Computed values

crystal & symmetry & case & theory & remark & isotropic ¹⁷O hyperfine coupling a [MHz] & axial ¹⁷O hyperfine coupling b (A∥ = a + 2b) [MHz] \\
\hline
monoclinic HfO2 & P21/c & C on O's site next to S on O's site, charge +1, spin 1/2, on the O site with 3 Hf at a mean 2.08 Å and the O site with 3 Hf at a mean 2.08 Å, about C1 symmetry, nucleus: O with 3 Hf at 2.04 to 2.16 Å, 3.93 Å from the atom with the most spin & r2SCAN on HSE06 geometries & in a test radical the isotropic part was over 25% off the all-electron value & -6.98 & -3.56 \\